DFT results

formula, symmetry, case, theory, minimum Cl-Mo distance [Å], Cl off-site displacement [Å]
molybdenum, Im-3m, "Ti-Cl pair (Ti on Mo's site and Cl on Mo's site), 108-site supercell, 4.15 Å apart, on lattice sites 4.46 Å apart, sharing 2 host neighbours", r²SCAN, 2.49, 0.43